Computed values

Q: What does PBE0-D3(BJ)/SMD//B3LYP-D4 give for the conversion of H₃PO₄ and Sn(OH)₃(OSnF₃) to SnF₃(OP(O)(OH)₂) and Sn(OH)₄ in aqueous medium (undissociated species, c = 1 mol/L, pure H2O as implicit solvent only) (remark: checked against only a few measurements)?
A: The Gibbs energy of reaction at 25 °C is 10.1 kJ/mol.

Q: What does PBE0-D3(BJ)/SMD//B3LYP-D4 give for the reaction CH₃C(O)OOH + SiH(NH₂)₂(SiH₃) → CH₃COOH + SiH(NH₂)₂(OSiH₃) in aqueous solution (undissociated species, c = 1 mol/L, pure H2O as implicit solvent only) (remark: checked against only a few measurements)?
A: The Gibbs energy of reaction at 25 °C is -518.7 kJ/mol.